[HSE06] TiNb2CN2 (space group P-3m1): bulk modulus = 320 GPa
[PBEsol] CdZn5S4Te2 (space group Cm): bulk modulus = 63 GPa
[PET-OMAD-S (machine-learned potential)] Zn2ZrTi (space group P4mm): bulk modulus = 100 GPa
[PBEsol] CaTlSbBr5Cl (space group P1): bulk modulus = 15 GPa
[PET-MAD-S 1.6 (machine-learned potential)] Au₂MgTa (space group Pmmm, no. 47): bulk modulus = 126 GPa
[PET-MAD-S 1.6+D3(BJ) (machine-learned potential)] FSe₂ (space group C2/m, no. 12): bulk modulus = 29 GPa
[PBEsol] RbLuO2 (space group P63/mmc): bulk modulus = 92 GPa
[EAM (force field)] Ag₃AuPd₄ (space group R3̄m, no. 166): bulk modulus = 157 GPa